First-principles data

[PBEsol on HSE06 geometries] rutile SnO2 (space group P42/mnm, No. 136), nickel-on-tin substitution, charge -1, spin 3/2, about D2h symmetry, nucleus: Ni with 6 O at 2.00 to 2.03 Å, part of the defect and with the most spin (remark: transition-metal guests' couplings missed their lab check; the ground state is unsure; much of the isotropic part may be the PAW potential's error; the orbital term is left out, and may be large): ⁶¹Ni isotropic hyperfine coupling constant a_iso = 50.9 MHz
[r2SCAN meta-GGA] amorphous indium-gallium oxide (3:1 In:Ga), O atom (bonded to 4 In; 2.63 Å from the defect) at an O vacancy holding two H (charge +2; as one H on metal and a hydroxyl; the missing O was bonded to 3 In and 1 Ga; nearest metals In at 2.1 Å, Ga at 2.2 Å, In at 2.2 Å, In at 2.5 Å and In at 3.4 Å) (remark: not checked against measurements; a learned potential made the glass; without the cell's charged background, about 0.2 eV higher per unit of positive charge; with the core hole its sign may differ): initial-state contribution to the O 1s binding energy shift from the average over O atoms in the defect-free film = 0.23 eV, defect-induced initial-state shift in the O 1s binding energy of the same atom = 0.16 eV